{"formula": "orthorhombic Pt₆Ir₄AlCo", "sg": "Amm2, #38", "xc": "r2SCAN", "remark": "not the ground state; doubtful: the cells may be in different spin or electronic states, so their differences needn't come from the stated change", "E_mix (ref. Pt₃Ir₂Al and Pt₃Ir₂Co, both Cmmm) [meV per atom]": -1.568}